Calculated properties

product complex of the gas-phase protolysis Cu(dmap)2 + HI → Cu(dmap)I + Hdmap, doublet; Hdmap: 1-dimethylamino-2-propanol, dmap: 1-dimethylamino-2-propoxide by r2SCAN-D4//ωB97X-D3(BJ) (remark: not checked against measurements) => 298 K enthalpy referenced to the isolated reactants -128.7 kJ/mol
intermediate of the gas-phase reaction MoO2Br2 + Si(OH)3(Si(OH)3) → MoO2(Si(OH)3)Br + SiBr(OH)3, singlet, whose only reacting bonds are the old Si-Si and the new Si-Br, off the path; second reactant: a molecular model of an oxygen vacancy, which is an Si-Si bond; surface modeled: silica by r2SCAN-D4//ωB97X-D3(BJ) (remark: not checked against measurements) => 298 K enthalpy referenced to the isolated reactants -25.0 kJ/mol
the reactant complex of the gas-phase ligand exchange RhCl(PF3)2 + SiH(CH3)3 → RhH(PF3)2 + SiCl(CH3)3, singlet by r2SCAN-D4//ωB97X-D3(BJ) (remark: not checked against measurements) => 298 K enthalpy referenced to the isolated reactants -100.1 kJ/mol
intermediate of the gas-phase ligand exchange Sc(MeCp)3 + AlCl3 → Sc(MeCp)2Cl + Al(MeCp)Cl2, on the singlet surface, new bonds made with the old ones still present by r2SCAN-D4//ωB97X-D3(BJ) (remark: not checked against measurements) => 298 K enthalpy referenced to the isolated reactants -159.4 kJ/mol
product complex of the gas-phase protolysis Ti(N(CH3)2)2Cl2 + N2H4 → Ti(N(CH3)2)(NH2NH)Cl2 + HN(CH3)2, singlet spin state by PW6B95-D3(BJ)//ωB97X-D3(BJ) (remark: not checked against measurements) => 298 K enthalpy referenced to the isolated reactants -78.0 kJ/mol
initial complex formed between Al(CH<sub>3</sub>)<sub>2</sub>Cl and CH<sub>3</sub>SH in the gas phase before protolytic cleavage to Al(CH<sub>3</sub>S)(CH<sub>3</sub>)Cl and CH<sub>4</sub>, singlet spin state by PBE0-D3(BJ)//ωB97X-D3(BJ) (remark: not checked against measurements) => 298 K enthalpy referenced to the isolated reactants -74.7 kJ/mol
the product complex of the gas-phase ligand exchange TiF4 + Ga(CH3)3 → Ti(CH3)F3 + Ga(CH3)2F, singlet by ωB97M-V//ωB97X-D3(BJ) (remark: not checked against measurements) => 298 K enthalpy referenced to the isolated reactants -56.0 kJ/mol
the product complex of the gas-phase ligand exchange Pt(MeCp)(CH3)3 + Al(C2H5)3 → Pt(C2H5)(MeCp)(CH3)2 + Al(C2H5)2(CH3), singlet by r2SCAN-D4//ωB97X-D3(BJ) (remark: not checked against measurements) => 298 K enthalpy referenced to the isolated reactants -32.4 kJ/mol
intermediate in the homogeneous gas-phase conversion of SiCl(NH<sub>2</sub>)<sub>3</sub> and NH<sub>3</sub> into Si(NH<sub>2</sub>)<sub>4</sub> and HCl via protolysis, singlet state, with the old H-N and the new Si-N as its only reacting bonds by ωB97M-V//ωB97X-D3(BJ) (remark: not checked against measurements) => 298 K enthalpy referenced to the isolated reactants 6.5 kJ/mol
reactant complex (RC) for TaF<sub>5</sub> + CH<sub>3</sub>C(O)OH → Ta(CH<sub>3</sub>C(O)O)F<sub>4</sub> + HF (protolysis, gas phase), singlet spin state by r2SCAN-D4//ωB97X-D3(BJ) (remark: not checked against measurements) => 298 K enthalpy referenced to the isolated reactants -123.6 kJ/mol
reactant-side complex on the gas-phase abstraction pathway from SiCl(CH<sub>3</sub>)<sub>3</sub> + O to SiCl(CH<sub>2</sub>)(CH<sub>3</sub>)<sub>2</sub> + OH, spin triplet by PBE0-D3(BJ)//ωB97X-D3(BJ) (remark: not checked against measurements) => 298 K enthalpy referenced to the isolated reactants -7.6 kJ/mol
intermediate of the gas-phase silylation Ta(N(CH3)2)5 + SiH2Cl2 → Ta(N(CH3)2)4(SiHCl2) + HN(CH3)2, singlet state, with the old Ta-N and the new H-N as its only reacting bonds by PBE0-D3(BJ)//ωB97X-D3(BJ) (remark: not checked against measurements) => 298 K enthalpy referenced to the isolated reactants 42.2 kJ/mol
reactant complex of the gas-phase ligand exchange MoHCp(CO)3 + Zn(C2H5)2 → Mo(C2H5)Cp(CO)3 + ZnH(C2H5), singlet spin state by PBE0-D3(BJ)//ωB97X-D3(BJ) (remark: not checked against measurements) => 298 K enthalpy referenced to the isolated reactants -23.8 kJ/mol
the reactant complex of the gas-phase addition Nb((CH3)3CN)(N(CH3)2)3 + BH3 → NbH(BH2NC(CH3)3)(N(CH3)2)3, singlet by PBE0-D3(BJ)//ωB97X-D3(BJ) (remark: not checked against measurements) => 298 K enthalpy referenced to the isolated reactants -204.3 kJ/mol
the reactant complex of the gas-phase oxidative addition RhCl(PF3) + CH3OH → RhH(CH3O)Cl(PF3), triplet by r2SCAN-D4//ωB97X-D3(BJ) (remark: not checked against measurements) => 298 K enthalpy referenced to the isolated reactants -75.1 kJ/mol
reactant complex of the gas-phase protolysis Al(CH3CH(CH3)O)(CH3)2 + CH3CH2OH → Al(CH3CH2O)(CH3)2 + CH3CH(CH3)OH, singlet spin state by ωB97M-V//ωB97X-D3(BJ) (remark: not checked against measurements) => 298 K enthalpy referenced to the isolated reactants -87.3 kJ/mol
the reactant complex of the gas-phase insertion TaH3Cp2 + SiF2 → TaH2(SiHF2)Cp2, singlet by ωB97M-V//ωB97X-D3(BJ) (remark: not checked against measurements) => 298 K enthalpy referenced to the isolated reactants -50.9 kJ/mol
intermediate of the gas-phase reaction MoH2Cp2 + Si(OCH3)(OSiH3)3 → MoH(OSi(OSiH3)3)Cp2 + CH4, singlet, whose only reacting bonds are the old Mo-H and the new C-H; second reactant: a molecular model of a methoxy group; surface modeled: silica by PW6B95-D3(BJ)//ωB97X-D3(BJ) (remark: not checked against measurements) => 298 K enthalpy referenced to the isolated reactants 65.3 kJ/mol
reactant complex of the gas-phase protolysis Cu(P(CH3)3)(acac) + HCOOH → Cu(P(CH3)3)(HCOO) + Hacac, singlet; Hacac: acetylacetone (enol), acac: acetylacetonate by PW6B95-D3(BJ)//ωB97X-D3(BJ) (remark: not checked against measurements) => 298 K enthalpy referenced to the isolated reactants -62.8 kJ/mol
product complex of the gas-phase protolysis Ti(N(CH3)2)2Cl2 + HCl → Ti(N(CH3)2)Cl3 + HN(CH3)2, singlet spin state by PBE0-D3(BJ)//ωB97X-D3(BJ) (remark: not checked against measurements) => 298 K enthalpy referenced to the isolated reactants -121.7 kJ/mol
an intermediate of the gas-phase protolysis MoOCl3 + N2H4 → MoO(NH2NH)Cl2 + HCl, doublet, whose only reacting bonds are the old H-N and the new Mo-N, off the path by ωB97M-V//ωB97X-D3(BJ) (remark: not checked against measurements) => 298 K enthalpy referenced to the isolated reactants -35.5 kJ/mol
exit-channel complex of the gas-phase WOCl<sub>4</sub> + GeH<sub>3</sub> → WOCl<sub>3</sub> + GeH<sub>3</sub>Cl abstraction, doublet state by PW6B95-D3(BJ)//ωB97X-D3(BJ) (remark: not checked against measurements; strong spin-orbit coupling is left out) => 298 K enthalpy referenced to the isolated reactants -171.1 kJ/mol
intermediate in the oxidative addition reaction RhCl(PF3) + GeH4 → RhH(GeH3)Cl(PF3) in the gas phase, triplet, both the breaking and the forming bonds present by PBE0-D3(BJ)//ωB97X-D3(BJ) (remark: not checked against measurements) => 298 K enthalpy referenced to the isolated reactants -61.8 kJ/mol
post-reaction complex for the gas-phase ligand metathesis PtF<sub>6</sub> + TiCl<sub>4</sub> → PtClF<sub>5</sub> + TiCl<sub>3</sub>F, spin triplet by PBE0-D3(BJ)//ωB97X-D3(BJ) (remark: not checked against measurements; strong spin-orbit coupling is left out) => 298 K enthalpy referenced to the isolated reactants -208.8 kJ/mol